Crystal & Case & Method & d$_{NN}$(Fe–Si) at q = +1 [Å] & d$_{NN}$(Fe–Si) at q = 0 [Å] & d$_{NN}$(Fe–Si) at q = -1 [Å] \\
\hline
FeSi-type RuSi & iron at an interstitial site (Fe$_{i}$) & DD-RSH-CAM & 2.12 & 2.11 & 2.12 \\